DFT results

strontium lanthanum bismuth oxide (Sr2LaBiO6) (R-3)
functional: r²SCAN
lowest Γ-point phonon frequency excluding acoustic modes (imaginary reported as negative): 91.65 cm^-1

potassium hexafluoroantimonate (Fm-3m)
functional: PBEsol
isotropic shear modulus μ (Hill approximation): 5.47 GPa
VRH Young's modulus: 14.74 GPa
second-order elastic constant C11: 42.14 GPa
second-order elastic constant C12: 2.97 GPa
second-order elastic constant C44: 1.42 GPa

yttrium scandium aluminum sulfide (Y2ScAlS6) (R3)
functional: HSE06
heat of formation: -1.93 eV per atom

CSi7 (Pmm2), -1.6% [100] uniaxial strain
functional: WC
calculated bandgap energy: 0.00 eV

Cd2STe (P-4m2), +3.6% uniaxial strain along [100]
functional: HSE06
calculated minimum direct band gap: 1.310 eV

MgCu2GeTe4 (I-42m)
functional: LMBJ
directional harmonic mean hole mass ⟨1/mh*⟩⁻¹: 0.236 m_e

intermetallic CrCo3 (Pm-3m)
functional: PBEsol
remark: doubtful: a reported test of magnetic order or of stability may not show what is said of it
maximum spin magnetic moment on a single atom: 1.088 Bohr magnetons

ordered GaP0.75As0.25 (P-43m)
functional: MACE-MPA-0 (machine-learned potential)
cell volume per atom: 21.5 Å3/atom